Calculated properties

Task: estimate the HSE06 result for the (010) surface of MgCd3S3Se (Cm) (6.2 Å film).
Answer: electron affinity 3.6 eV

Task: estimate the GGA-PBEsol result for a (100) film of La2IrGe (about 11 Å thick (on the ordered crystal's own axes)).
Answer: density of states within about 0.2 eV of the Fermi level 0.810 states/eV per atom

Task: estimate the HSE06 result for Rb3LiAg2Bi2 (Pm) (remark: doubtful: the differences between the cells may be largely numerical noise or rounding).
Answer: lattice constant a 7.078 Å

Q: What does HSE06+D3 give for a nanosheet of MoSeTe (Pnnm) (3 layers thick)?
A: The calculated band gap is 1.5 eV.

Task: estimate the GGA-PBEsol result for CsRb2CdF5 (Immm) (remark: doubtful).
Answer: hole mass (harmonic mean over directions) 1.947 m_e

Task: estimate the r²SCAN+D3(BJ)-ATM result for Te substituting for Se in Mo3VS6Se2 (Imm2) (1 in 4) (remark: doubtful).
Answer: density of states within about 0.4 eV of the Fermi level 0.328 states/eV per atom

Task: estimate the HSEsol result for the YbHgSn (11-20) surface (P63mc) (d_slab = 9.6 Å) (remark: doubtful: it includes the strain energy of another functional's geometry).
Answer: surface energy 1.0 J/m²

Task: estimate the BEEF-vdW result for tetragonal VIr.
Answer: density of states within about 0.4 eV of the Fermi level 1.105 states/eV per atom

Task: estimate the r²SCAN result for Ge_Se in chalcopyrite AgAlSe2 (1/16 substitution).
Answer: substitution energy 3.1 eV

Q: What does LDA give for neutral C_i in Pt9CuIn2 (P4/mmm) (24-atom supercell)?
A: The density of states within about 0.4 eV of the Fermi level is 0.721 states/eV per atom.

Task: estimate the LDA result for Sb_Mo (site 2 of 2) in beta-MgMoO4 (1/4 substitution) (remark: doubtful: it includes the strain energy of another functional's geometry).
Answer: substitution energy 6.0 eV

Task: estimate the GGA-PBEsol result for the (100) surface of NbMoN (P4/nmm) (7.7 Å film).
Answer: density of states within about 0.2 eV of the Fermi level 0.657 states/eV per atom

Q: What does HSE06 give for YNiAl4Ge2 (R-3m) (remark: doubtful: it includes the strain energy of another functional's geometry)?
A: The formation energy is -0.6 eV per atom.

Task: estimate the rVV10 result for a nanosheet of Hf2TaSn2Se10 (C2/m) (thickness 1 layer).
Answer: formation energy -0.7 eV per atom

Task: estimate the HSE06 result for NbOI3 (C2).
Answer: calculated widest gap near the Fermi level 1.524 eV and calculated gap between filled and empty levels 1.524 eV

Task: estimate the rVV10 result for As3SeS2Cl3 (R3).
Answer: calculated band gap 1.2 eV

Task: estimate the HISS result for the Hf2TiMoN2 (010) surface (Amm2) (d_slab = 14.9 Å).
Answer: work function 3.7 eV

Task: estimate the r²SCAN+D3(BJ) result for neutral V_Se (next to 1 Ta and 2 W) in TaW2S4Se2 (Cm) (27-atom cell, chemical potentials of the pure elements).
Answer: formation energy 3.1 eV

Task: estimate the r²SCAN result for neutral H_i in Nb8Pd (I4/mmm) (27-atom supercell).
Answer: largest shift of a host atom 0.054 Å

Task: estimate the r²SCAN result for Y_Sn in Cu3Au-type Pt3Sn (1/8 substitution).
Answer: density of states within about 0.4 eV of the Fermi level 0.364 states/eV per atom

Task: estimate the GGA-PBEsol result for neutral V_O (3-fold site) in LaZr2NbO8 (C2) (24-atom supercell).
Answer: calculated widest gap near the Fermi level 2.253 eV and calculated gap between filled and empty levels 0.203 eV

Q: What does GGA-PBEsol give for the SnGe3S2Se2 (11-20) surface (R3m) (d_slab = 3.9 Å)?
A: The mean distance to the nearest neighbour is 2.495 Å, the distance between the film's outermost nuclei is 2.232 Å and the shortest distance between two atoms is 2.430 Å.

Task: estimate the GGA-PBEsol result for a (010) thin film of Au6Ag5Sn (film thickness ca. 9 Å, Miller–Bravais indices {11-20} in the hexagonal parent, Pd substitution at the outermost Ag positions) (remark: doubtful).
Answer: density of states within about 0.2 eV of the Fermi level 0.367 states/eV per atom

Task: estimate the HISS result for Hf4NiPd7Sn4 (P-43m).
Answer: density of states within about 0.4 eV of the Fermi level 0.263 states/eV per atom